We ran rVV10+U on hexagonal InZnTi₄P₂ (#187) and found that its density of states within about 0.2 eV of the Fermi level is 0.703 states/eV per atom.
We ran SCAN on MgZr3 (Pm-3m) and found that its density of states within about 0.2 eV of the Fermi level is 1.085 states/eV per atom.
When tetragonal AgVZr (#129) (at 7.5 gigapascals) is calculated with r²SCAN, the density of states within about 0.2 eV of the Fermi level is 0.757 states/eV per atom.
We ran SOGGA11 on NbRu (P4/nmm) and found that its density of states within about 0.2 eV of the Fermi level is 0.993 states/eV per atom and its mean Fermi velocity is 3.111 10⁵ m/s.
When Si2GeSn (R3m) (at 2 GPa) is calculated with GGA-PBEsol, the density of states within about 0.2 eV of the Fermi level is 0.092 states/eV per atom.
When RuGa2Al6 (P-62m) is calculated with AM05, the density of states within about 0.2 eV of the Fermi level is 0.280 states/eV per atom.
We ran r2SCAN+SOC on tetragonal GaZn₂PtBa (#107) and found that its density of states within about 0.2 eV of the Fermi level is 0.465 states/eV per atom.
We ran TASK on hexagonal ScHf₂N (#194) (uniaxially strained by +2.4% along [112̄0]) and found that its density of states within about 0.2 eV of the Fermi level is 0.627 states/eV per atom.
We ran rSCAN on tetragonal TiGeAs (#129) and found that its density of states within about 0.2 eV of the Fermi level is 0.368 states/eV per atom.
We ran HISS on trigonal NiRu₃Mo₂ (#156) (under +0.75% shear between [112̄0] and [11̄00]) and found that its density of states within about 0.2 eV of the Fermi level is 0.715 states/eV per atom, its energy relative to the unstrained cell is 0.229 meV/atom and its shear stress is 0.757 GPa.
When monoclinic SnZrTe₄ (#10) is calculated with rVV10 (remark: doubtful), the density of states within about 0.2 eV of the Fermi level is 0.562 states/eV per atom.
We ran r²SCAN on cubic Ru₃TiC (#221) (in the unit cell of ZrRu₃C) and found that its density of states within about 0.2 eV of the Fermi level is 0.284 states/eV per atom, its Drude plasma energy (mean over directions) is 3.781 eV and its resistivity times mean free path, ρλ (mean over directions) is 17.93 10⁻¹⁶ Ω m².
When Zn2Si (Immm) is calculated with GGA-PBEsol, the density of states within about 0.2 eV of the Fermi level is 0.318 states/eV per atom, the shear modulus (Hill average) is 14.67 GPa, the Young's modulus (Hill average) is 41.47 GPa, the Drude plasma energy (mean over directions) is 10.95 eV, the resistivity times mean free path, ρλ (mean over directions) is 6.276 10⁻¹⁶ Ω m² and the transverse speed of sound in a polycrystal is 1.565 km/s.
We ran r²SCAN on Mg2Ti2Pd (I4/mmm) and found that its density of states within about 0.2 eV of the Fermi level is 1.100 states/eV per atom.
We ran optPBE-vdW on cubic Zn₇W (#225) and found that its density of states within about 0.2 eV of the Fermi level is 0.283 states/eV per atom.
We ran LDA on tetragonal CuRhHf₄ (#123) (in the unit cell of Hf₄RhAu) and found that its density of states within about 0.2 eV of the Fermi level is 0.578 states/eV per atom.
When RhIr2Al4 (R-3m) is calculated with r2SCAN+SOC, the density of states within about 0.2 eV of the Fermi level is 0.399 states/eV per atom.
When tetragonal Ni₈CrV (#83) (under biaxial strain of -1.2% in the (001) plane) is calculated with GGA-PBEsol, the density of states within about 0.2 eV of the Fermi level is 1.317 states/eV per atom, the energy relative to the unstrained cell is 2.962 meV/atom and the mean in-plane stress, positive in tension is -3.737 GPa.
When cubic Cu₃AsS₄ (#215) (under biaxial strain of +1.6% in the (001) plane) is calculated with GGA-PBEsol, the density of states within about 0.2 eV of the Fermi level is 0.331 states/eV per atom, the energy relative to the unstrained cell is 2.392 meV/atom and the mean in-plane stress, positive in tension is 1.335 GPa.
We ran HSE on hexagonal RuVGe (#187) (in the unit cell of NbRuGe) and found that its density of states within about 0.2 eV of the Fermi level is 0.515 states/eV per atom and its mean Fermi velocity is 5.314 10⁵ m/s.
When rhombohedral GaPtNiLa (#160) is calculated with HSE, the density of states within about 0.2 eV of the Fermi level is 0.485 states/eV per atom.
When cubic IrMnTe (#216) is calculated with optB88-vdW, the density of states within about 0.2 eV of the Fermi level is 0.465 states/eV per atom, the mean Fermi velocity is 4.263 10⁵ m/s, the spin polarisation near the Fermi level is 90.05 % and the largest spin moment on one atom is 3.949 μB.
We ran GGA-PBEsol on rhombohedral Bi₂Pt₂Pd (#166) (under biaxial strain of -1% in the (0001) plane) and found that its density of states within about 0.2 eV of the Fermi level is 0.416 states/eV per atom, its energy relative to the unstrained cell is 2.175 meV/atom and its mean in-plane stress, positive in tension is -1.663 GPa.
We ran HSE on HfPtAl (P63/mmc) (on the lattice of TiPtAl) and found that its density of states within about 0.2 eV of the Fermi level is 0.373 states/eV per atom.